Crystal & Symmetry & Case & Theory & Volume strain ε$_V$ [%] \\
\hline
hexagonal molybdenum nitride (MoN$_2$) & P$\bar{6}$m2 & at 4 GPa & r²SCAN & -1.151 \\
rhombohedral ordered Zr$_{0.25}$Ti$_{0.75}$S$_2$ & R$\bar{3}$m & at 6 GPa & r²SCAN & -9.098 \\